DFT results

When Li3Cl2At (space group Imm2) ((001) biaxial strain, ε = -1.2%) is calculated with DFT (LDA), the calculated VBM–CBM gap is 2.94 eV. We ran HISS on Ag2Au2SnSb (space group P4mm) and found that its calculated VBM–CBM gap is 0.00 eV. We ran DFT (LDA) on γ-Si3N4 (space group Fd-3m) and found that its calculated VBM–CBM gap is 3.32 eV. As measured, it has a band gap of 5.05 eV (γ, spinel). We ran HISS+SOC on Cu3AuZn4 (space group P4/mmm) and found that its calculated VBM–CBM gap is 0.00 eV.